DFT results

YLaCa2 in P4mm by r²SCAN -> La local moment 0.05 μ_B, Y local moment 0.43 μ_B
β-NiZn in Pm-3m by r²SCAN -> Ni local moment 0.21 μ_B
CsTiSnCl6 in C2 by r²SCAN+U+rVV10 -> Ti local moment 0.83 μ_B
Am2CeO6 in P-3m1 by r²SCAN -> Ce local moment 0.07 μ_B, Am local moment 4.85 μ_B
Fe4VZr in F-43m by r²SCAN -> Zr local moment -0.53 μ_B, V local moment -2.38 μ_B, Fe local moment 2.48 μ_B
C14H10N2O6V in P-1 by r²SCAN+rVV10 -> V local moment 0.66 μ_B
ZnNi6Mn in P4/mmm by r²SCAN -> Mn local moment 3.48 μ_B, Zn local moment -0.04 μ_B
PtNi3Co in P2_1/m by r²SCAN -> Co local moment 2.13 μ_B, Pt local moment 0.40 μ_B
YBa5 in P4/mmm by r²SCAN -> Y local moment 0.39 μ_B
Rb2Cu2VTe4 in C222 by r²SCAN+rVV10 -> V local moment 1.43 μ_B, Te local moment -0.06 μ_B
Pt12Ni6Mn in R-3 by r²SCAN -> Mn local moment 3.95 μ_B, Ni local moment 1.03 μ_B
Np2CdLiO8 in C2/m by r²SCAN -> Np local moment 0.46 μ_B